Simulation summary

rhombohedral aluminum carbide [#166], C<sub>i</sub> defect, Δμ at the growth limit of lowest defect ΔH<sub>f</sub> / r2SCAN with HSE06 band edges / ΔE<sub>f</sub>(q = -2) with the Fermi energy at the VBM 6.62 eV
tetragonal AgCuIn<sub>2</sub>S<sub>4</sub>(1 0 1) surface [#82], S termination above In, from the bulk band edges / r2SCAN meta-GGA / ionisation energy 5.58 eV
Ca2CrTaO6 [P21/c], (10-1) surface, ending in 2 O over O / r2SCAN+U / surface energy 1.60 J m-2
orthorhombic Ti<sub>5</sub>Si<sub>4</sub>(0 0 1) surface [#62], 4 Ti termination above Si / r2SCAN meta-GGA / surface energy 2.37 J m-2
monoclinic silver zinc phosphate(0 1 0) surface [#14], ZnO<sub>2</sub> termination above O, from the bulk band edges / HSE06 hybrid DFT / ionisation energy 7.41 eV
monoclinic Ca<sub>2</sub>V<sub>2</sub>O<sub>7</sub>(O<sub>2</sub>) [#15], (1 1 0) surface plane, 2 O termination above CaO<sub>2</sub>, from the bulk band edges / r2SCAN meta-GGA / E<sub>vac</sub> − E<sub>CBM</sub> 4.38 eV
monoclinic La<sub>3</sub>AlCrS<sub>7</sub>(0 0 1) surface [#4], S termination above S and La, from the bulk band edges / r2SCAN meta-GGA / E<sub>vac</sub> − E<sub>CBM</sub> 3.87 eV
triclinic TaTe<sub>4</sub>I [#2], V<sub>I</sub> defect, equilibrated with the crystal's decomposition phases / r2SCAN+rVV10 with HSE06 band edges / formation energy with the Fermi level at midgap 0.34 eV
monoclinic SnTaO<sub>3</sub> [#5], Cl<sub>O</sub> defect, on the 4c site with fractional coordinates (0.15, 0.63, 0.34) / r2SCAN with HSE06 band edges (remark: Its formation energy is below zero at every Fermi level, so either the crystal takes up this defect in bulk, or a competing phase that would limit it isn't listed) / (0/+) thermodynamic transition level above the valence band edge 0.06 eV / donor ionization energy (0/+) 0.00 eV
monoclinic Si<sub>2</sub>SeS<sub>3</sub> [#8], small electron polaron / r2SCAN+rVV10 (remark: no self-trapped carrier was found) / energy gain upon self-trapping 0.00 eV
orthorhombic strontium azide(0 1 0) surface [#70], 2 N termination above SrN<sub>2</sub>, from the bulk band edges / HSE06 hybrid DFT / E<sub>vac</sub> − E<sub>CBM</sub> 1.75 eV
HgSTe (11.9% Te) [#154], random substitutional alloy / HSE06 hybrid DFT / calculated band gap including spin-orbit coupling 1.89 eV
spinel magnesium scandium selenide, H<sub>i</sub> defect / DD-RSH-CAM / (-/+) thermodynamic transition level above the valence band edge 1.92 eV / (-/+) thermodynamic transition level below the conduction band edge 0.56 eV
monoclinic HZO [#4], P<sub>O</sub> defect, 2a site at (0.43, 0.14, 0.37) / r2SCAN with HSE06 band edges (remark: further charges may be stable) / ZPL (h⁺ capture at q = -1) 3.11 eV / Franck–Condon shift for hole capture at charge -1 0.88 eV / average phonon energy for hole capture in charge state -1 58 meV / Huang–Rhys factor S (lower bound, hole capture, q = -1) 15.2 / classical activation energy for non-radiative capture of a hole by the defect with charge -1 1.40 eV / emission peak energy for radiative hole capture in charge state -1 2.23 eV
orthorhombic Rb<sub>2</sub>PtS<sub>2</sub>(0 1 1) surface [#71], Rb termination above S / r2SCAN+rVV10 / directionally averaged tensile surface stress 0.5 N/m
monoclinic Ba<sub>2</sub>LaNbO<sub>6</sub> [#12], H<sub>i</sub> defect, Δμ at the growth limit of lowest defect ΔH<sub>f</sub> / r2SCAN with HSE06 band edges / formation energy with the Fermi level at midgap 0.45 eV
tetragonal Ru<sub>2</sub>Ge<sub>3</sub>(0 0 1) surface [#116], half a layer of Ru termination above 2 Ge / r2SCAN meta-GGA / Ru surface-atom displacement along the outward normal, referenced to the slab center -0.29 Å
cubic Cu<sub>6</sub>TaNbSe<sub>8</sub> [#216], Ti<sub>Nb</sub> defect, Δμ at the growth limit of lowest defect ΔH<sub>f</sub> / r2SCAN with HSE06 band edges (remark: further charges may be stable) / ΔE<sub>f</sub>(q = -1) with the Fermi energy at the VBM 0.76 eV
GaAlTe3 [Cc], Te on Ga's site / r2SCAN+rVV10 with HSE06 band edges / acceptor ionization energy (-/0) 0.61 eV / (-/0) thermodynamic transition level below the conduction band edge 0.79 eV / (2-/-) thermodynamic transition level above the valence band edge 1.25 eV / (2-/-) thermodynamic transition level below the conduction band edge 0.15 eV / (3-/2-) thermodynamic transition level above the valence band edge 1.38 eV / (3-/2-) thermodynamic transition level below the conduction band edge 0.02 eV
perovskite calcium manganite(1 0 0) surface [#62], 2 O termination above Ca / r2SCAN+U / energy of filled surface states above the top of the valence band 0.42 eV / directionally averaged tensile surface stress 0.2 N/m
SrV3O8 [C2/m], (101) surface, ending in 2 O over 2 O and V, from the bulk band edges / r2SCAN+U / E<sub>vac</sub> − E<sub>CBM</sub> 5.54 eV
Cu₂DyGaO₇Sr₂ [No. 46], (310) surface plane, Cu termination above Ga / r2SCAN meta-GGA / WF 4.06 eV
monoclinic SrCI [#12] / r2SCAN+rVV10 / exfoliation energy (E<sub>exf</sub>) 10.6 meV/Å² / exfoliation energy 33 meV atom⁻¹ / IE (monolayer) 7.10 eV
tetragonal zirconia [#137], Li<sub>i</sub> defect, Δμ at the growth limit of lowest defect ΔH<sub>f</sub> / r2SCAN with HSE06 band edges (remark: further charges may be stable) / formation energy with the Fermi level at midgap -0.26 eV